crystal; system; theory; remark; result
gaseous RuH(hfac)(CO)2; name: dicarbonyl(hexafluoroacetylacetonato)hydridoruthenium; binary-encounter-Bethe (BEB) theory on G0W0 levels//ωB97X-D3(BJ); not checked against measurements; "Maxwellian electron-impact ionization rate coefficient at Te = 2 eV 4.2e-16 m³/s; Maxwellian electron-impact ionization rate coefficient at Te = 3 eV 3.6e-15 m³/s; Maxwellian electron-impact ionization rate coefficient at Te = 5 eV 2.6e-14 m³/s; Maxwellian electron-impact ionization rate coefficient at Te = 10 eV 1.6e-13 m³/s"
gaseous Y(NEtMe)2(OH); name: bis(ethylmethylamido)(hydroxo)yttrium; binary-encounter-Bethe (BEB) theory on Hartree-Fock orbitals with an ωB97M-V threshold; not checked against measurements; "Maxwellian electron-impact ionization rate coefficient at Te = 2 eV 1.1e-15 m³/s; Maxwellian electron-impact ionization rate coefficient at Te = 3 eV 6.7e-15 m³/s; Maxwellian electron-impact ionization rate coefficient at Te = 5 eV 3.8e-14 m³/s; Maxwellian electron-impact ionization rate coefficient at Te = 10 eV 1.9e-13 m³/s"
gaseous WBr; name: tungsten monobromide; binary-encounter-Bethe (BEB) theory on Hartree-Fock orbitals with an ωB97M-V threshold; "not checked against measurements; its ionization threshold is unsure"; Maxwellian electron-impact ionization rate coefficient at Te = 2 eV 8.3e-16 m³/s
gaseous Sc(NMe2)2(OH); name: bis(dimethylamido)(hydroxo)scandium; binary-encounter-Bethe (BEB) theory on Hartree-Fock orbitals with an ωB97M-V threshold; not checked against measurements; "Maxwellian electron-impact ionization rate coefficient at Te = 2 eV 8.2e-16 m³/s; Maxwellian electron-impact ionization rate coefficient at Te = 3 eV 5.2e-15 m³/s; Maxwellian electron-impact ionization rate coefficient at Te = 5 eV 2.9e-14 m³/s; Maxwellian electron-impact ionization rate coefficient at Te = 10 eV 1.4e-13 m³/s"
gaseous V(NEtMe); name: (ethylmethylamido)vanadium; binary-encounter-Bethe (BEB) theory on G0W0 levels//ωB97X-D3(BJ); not checked against measurements; "Maxwellian electron-impact ionization rate coefficient at Te = 2 eV 1.7e-15 m³/s; Maxwellian electron-impact ionization rate coefficient at Te = 3 eV 8.1e-15 m³/s; Maxwellian electron-impact ionization rate coefficient at Te = 5 eV 3.6e-14 m³/s; Maxwellian electron-impact ionization rate coefficient at Te = 10 eV 1.4e-13 m³/s"
gaseous ZrCl3(OPh); name: trichloro(phenoxo)zirconium; binary-encounter-Bethe (BEB) theory on G0W0 levels//ωB97X-D3(BJ); not checked against measurements; "Maxwellian electron-impact ionization rate coefficient at Te = 2 eV 6.8e-16 m³/s; Maxwellian electron-impact ionization rate coefficient at Te = 3 eV 5.7e-15 m³/s; Maxwellian electron-impact ionization rate coefficient at Te = 5 eV 3.9e-14 m³/s; Maxwellian electron-impact ionization rate coefficient at Te = 10 eV 2e-13 m³/s"
gaseous PbF4; name: lead tetrafluoride; binary-encounter-Bethe (BEB) theory on G0W0 levels//ωB97X-D3(BJ); "not checked against measurements; too low, as an outer core shell is left out"; "Maxwellian electron-impact ionization rate coefficient at Te = 2 eV 1.9e-17 m³/s; Maxwellian electron-impact ionization rate coefficient at Te = 3 eV 3.5e-16 m³/s; Maxwellian electron-impact ionization rate coefficient at Te = 5 eV 4.2e-15 m³/s; Maxwellian electron-impact ionization rate coefficient at Te = 10 eV 3.3e-14 m³/s"
gaseous SiF3(OSiH3); name: trifluoro(siloxy)silane; binary-encounter-Bethe (BEB) theory on G0W0 levels//ωB97X-D3(BJ); not checked against measurements; "Maxwellian electron-impact ionization rate coefficient at Te = 2 eV 5.7e-17 m³/s; Maxwellian electron-impact ionization rate coefficient at Te = 3 eV 7.6e-16 m³/s; Maxwellian electron-impact ionization rate coefficient at Te = 5 eV 7.4e-15 m³/s; Maxwellian electron-impact ionization rate coefficient at Te = 10 eV 5.2e-14 m³/s"
gaseous VH(NHMe)3; name: hydridotris(methylamido)vanadium; binary-encounter-Bethe (BEB) theory on Hartree-Fock orbitals with an ωB97M-V threshold; "not checked against measurements; its ionization threshold is unsure"; "Maxwellian electron-impact ionization rate coefficient at Te = 2 eV 5.7e-16 m³/s; Maxwellian electron-impact ionization rate coefficient at Te = 3 eV 4.1e-15 m³/s; Maxwellian electron-impact ionization rate coefficient at Te = 5 eV 2.5e-14 m³/s; Maxwellian electron-impact ionization rate coefficient at Te = 10 eV 1.3e-13 m³/s"